Simulation summary

[AM05] Ga2CS (R3m, no. 160): V/N = 16.2 A^3/atom